With DFT (r2SCAN), we obtain for Y4N2Te2Se (C2/m) a highest polar longitudinal frequency of 652 cm-1.
With DFT (r2SCAN), we obtain for Bi4MgO8 (P1) a highest polar longitudinal frequency of 646 cm-1.
With DFT (r2SCAN), we obtain for Ba3In2WO9 (Immm) a highest polar longitudinal frequency of 823 cm-1.
Calculations on Rb2NaRhF6 (Fm-3m) with DFT (r2SCAN) yield a highest polar longitudinal frequency of 566 cm-1.
With DFT (r2SCAN), we obtain for BaWTeO5F2 (P21/c) a highest polar longitudinal frequency of 939 cm-1.
Calculations on FeZrSbO6 (P312) with r2SCAN+U and HSE06 yield a highest polar longitudinal frequency of 754 cm-1.
With DFT (r2SCAN), we obtain for Ba2GeO4 (P21/c) a highest polar longitudinal frequency of 798 cm-1.
With r2SCAN+U and HSE06, we obtain for LaFeF6 (Fm-3m) (remark: has imaginary modes) a highest polar longitudinal frequency of 599 cm-1.
Calculations on NaYS2 (R-3m) with DFT (r2SCAN) yield a highest polar longitudinal frequency of 332 cm-1.
With DFT (r2SCAN), we obtain for Zn(IO3)2 (P21) a highest polar longitudinal frequency of 824 cm-1.
Calculations on double perovskite Ba2NiWO6 with PBEsol+U yield a highest polar longitudinal frequency of 706 cm-1.
Calculations on Ag2SeO4 (Fddd) with DFT (r2SCAN) yield a highest polar longitudinal frequency of 853 cm-1.
With r2SCAN and r2SCAN+rVV10, we obtain for Ag2SnTeS2 (Cmc21) a highest polar longitudinal frequency of 372 cm-1.
Calculations on gillardite (Cu3Ni(OH)6Cl2) with r2SCAN+U and HSE06 yield a highest polar longitudinal frequency of 3526 cm-1.
Calculations on TmPO4 (I41/amd) with DFT (r2SCAN) yield a highest polar longitudinal frequency of 1194 cm-1.
Calculations on VOF (P21) with r2SCAN+U and HSE06 yield a highest polar longitudinal frequency of 783 cm-1.
Calculations on Cs2NaAu3(CN)6 (P63/mmc) with DFT (r2SCAN) yield a highest polar longitudinal frequency of 2215 cm-1.
With DFT (r2SCAN), we obtain for CaSnF6 (R-3) a highest polar longitudinal frequency of 637 cm-1.
Calculations on PrTeCl (P4/nmm) with r2SCAN and r2SCAN+rVV10 yield a highest polar longitudinal frequency of 249 cm-1.
Calculations on NaLuGeO4 (Pnma) with DFT (r2SCAN) yield a highest polar longitudinal frequency of 861 cm-1.
With r2SCAN and r2SCAN+rVV10, we obtain for HgAsP (R3m) a highest polar longitudinal frequency of 428 cm-1.
With r2SCAN and r2SCAN+rVV10, we obtain for BiScTe3 (R3m) a highest polar longitudinal frequency of 243 cm-1.
Calculations on NH4NaPO3F·H2O (Pc) with r2SCAN and r2SCAN+rVV10 yield a highest polar longitudinal frequency of 3613 cm-1.
Calculations on C6H5O3PSn (Cc) with r2SCAN and r2SCAN+rVV10 yield a highest polar longitudinal frequency of 3185 cm-1.
With DFT (r2SCAN), we obtain for Li2VO2(PO4) (Pna21) a highest polar longitudinal frequency of 1180 cm-1.
Calculations on CsSbF6 (R-3) with DFT (r2SCAN) yield a highest polar longitudinal frequency of 674 cm-1.
With DFT (r2SCAN), we obtain for KNaGeO3 (Pna21) a highest polar longitudinal frequency of 868 cm-1.
Calculations on NaCaVO4 (Cmcm) with DFT (r2SCAN) yield a highest polar longitudinal frequency of 960 cm-1.
Calculations on Bi2Se2S (R-3m) with r2SCAN and r2SCAN+rVV10 yield a highest polar longitudinal frequency of 249 cm-1.
With r2SCAN and PBEsol+U, we obtain for GaCr3TiSe8 (R3m) a highest polar longitudinal frequency of 326 cm-1.
With DFT (r2SCAN), we obtain for merwinite (Ca3MgSi2O8) a highest polar longitudinal frequency of 1075 cm-1.
Calculations on K3Na(SO4)2 (P-3m1) with DFT (r2SCAN) yield a highest polar longitudinal frequency of 1245 cm-1.